Computed values

PbSnSTe(11-20) surface (R3m, #160), film thickness 4.3 Å; DFT-PBEsol; EA: 3.51 eV
Ge2C3Si3 (P3m1, #156); DFT-PBE; calculated band gap: 0.00 eV
Pb2TiSnO6(0 1 0) surface (Amm2, #38), film thickness 4.0 Å; DFT (LDA); valence band maximum below the vacuum level: 5.50 eV
GeSi5N8 (Pm), Al substituting for Si (site 4 of 5), 20% Al; DFT (LDA) (remark: doubtful); M_tot per cell: 0.074 Bohr magnetons; max. atomic spin moment m_s: 0.032 Bohr magnetons
CaHfO2F2(11-20) surface (R3m, #160), film thickness 7.4 Å; DFT-PBEsol; valence band maximum below the vacuum level: 5.70 eV
ZnAg3 (P6_3/mmc, #194); DFT-PBEsol; D(E) averaged from about 0.2 eV below to about 0.2 eV above E_F: 0.254 states/eV per atom
Ba2TaSnO6 (Fm-3m, #225); MACE-MPA-0 (machine-learned potential); Debye temperature from elastic wave velocities: 388.0 K
BN, Ge substituting for B in a sheet, 1 in 16; DFT-PBEsol; ΔE_sub: 4.74 eV
L12 La3In(1 1 1) surface (Pm-3m, #221), film thickness 5.9 Å; DFT-PBEsol (remark: doubtful: it includes the strain energy of another functional's geometry); γ_surf: 0.94 J m⁻²
AuLiGa (F-43m), (110) surface, 10.6 Å film; DFT-PBEsol; D(E) averaged from about 0.2 eV below to about 0.2 eV above E_F: 0.442 states/eV per atom
In5Al2P7 (R3m, #160), neutral Cu in an interstitial position, periodic cell with 42 atoms; DFT-PBEsol; maximum host-atom displacement: 0.109 angstrom
HfSe2 (C2/m, #12); PBE+D3(BJ); lattice parameter a: 6.430 angstrom; unit cell dimension b: 3.719 angstrom; cell parameter along the c axis: 6.066 angstrom; calculated density: 7.702 g cm⁻³; mean nearest-neighbour distance: 2.668 angstrom; mean separation ⟨d⟩ between selenium and its 3 closest neighbors: 2.669 angstrom; vs expt.: HfSe2 (P-3m1): density 7.46 g/cm³
mäkinenite (NiSe), neutral Se antisite on the Ni site, supercell size: 30 atoms, chemical potential limit: Se-rich; DFT (LDA) (remark: doubtful: it includes the strain energy of another functional's geometry); ΔE_f: 1.93 eV
RbSn2AsBr2 (P-6m2, #187), Te replacing Br, 1-in-8 replacement; r2SCAN+rVV10 (remark: doubtful: the moment doesn't fit the electron count, so bands are partly filled on this k-mesh); M_tot per cell: 0.748 Bohr magnetons; max. atomic spin moment m_s: 0.075 Bohr magnetons
Pt2GeSi(0 1 0) surface (P2_1/m, #11), film thickness 7.3 Å; DFT (LDA); D(E) averaged from about 0.2 eV below to about 0.2 eV above E_F: 0.389 states/eV per atom
GaAlBi2 (P3m1, #156); DFT (LDA); D(E) averaged from about 0.4 eV below to about 0.4 eV above E_F: 0.077 states/eV per atom